DFT results

When a Ge dangling bond back-bonded to three O atoms near the GeO$_{2}$/Ge(001) interface (3.7 Å into the amorphous GeO2 from interface 2, total charge 0, reaction: Ge-H + H2O → Ge-OH + H2) is calculated with r2SCAN+rVV10 (remark: one path at one site in one model; not checked against measurements), the initial-state energy E$_{IS}$ referenced to the isolated neutral passivated dangling bond and H$_{2}$O(g) is -0.74 eV and the energy of the transition state with respect to a lone neutral passivated site and a free H$_{2}$O molecule is 1.43 eV. We ran r2SCAN+rVV10 on silicon dangling bond with two Si neighbors and one O neighbor, near the interface between Si(001) and Al$_{2}$O$_{3}$ (0.6 Å into the Si from interface 1, the upper (001) face of Si against Al2O3, total charge 0, reaction: Si-H + H2O → Si-OH + H2) (remark: one path at one site in one model; not checked against measurements) and found that its initial-state energy E$_{IS}$ referenced to the isolated neutral passivated dangling bond and H$_{2}$O(g) is -0.50 eV, its energy of the transition state with respect to a lone neutral passivated site and a free H$_{2}$O molecule is 0.82 eV and its relative energy of the final state (zero = neutral passivated site alone + H$_{2}$O gas) is -0.47 eV. We ran r2SCAN+rVV10 on Si DB with N_2O backbonding near the Si$_{2}$N$_{2}$O/Si(001) interface (3.4 Å into the amorphous Si2N2O from interface 2, total charge 0, reaction: Si-F + H2O → Si-OH + HF) (remark: one path at one site in one model; not checked against measurements) and found that its initial-state energy E$_{IS}$ referenced to the isolated neutral passivated dangling bond and H$_{2}$O(g) is 0.05 eV and its energy of the transition state with respect to a lone neutral passivated site and a free H$_{2}$O molecule is 1.52 eV. When a Si dangling bond with mixed back-bonding (two C, one N) near nitrided-SiO2-covered 4H-SiC(11-20) (0.6 Å into the 4H-SiC from interface 1, total charge 0, reaction: Si-H + H2O → Si-OH + H2) is calculated with HISS (remark: one path at one site in one model; not checked against measurements), the initial-state energy E$_{IS}$ referenced to the isolated neutral passivated dangling bond and H$_{2}$O(g) is 0.43 eV, the energy of the transition state with respect to a lone neutral passivated site and a free H$_{2}$O molecule is 1.71 eV and the relative energy of the final state (zero = neutral passivated site alone + H$_{2}$O gas) is 0.09 eV.